polar Pca2_1 Hf0.5Zr0.5O2(001) slab between two RuAl(110) electrodes held at the same potential, 8 cation planes thick, ordered alloy, CsCl-type RuAl strained to fit the film, abrupt single-domain model, polarization counted from cubic fluorite, polarized from bottom to top, with one O moved from the film's outermost layer into the electrode at the top interface, one per 79 Å², neutral cell by LDA on r²SCAN+rVV10 geometries (remark: not checked against measurements; an unfinished lab check has two electrodes in the wrong order) => energy to move that O into the electrode 2.21 eV